Computed values

Na5Pu3O12 [P-62m] was studied in HSE06, where its calculated band gap E_g equals 0.0 eV.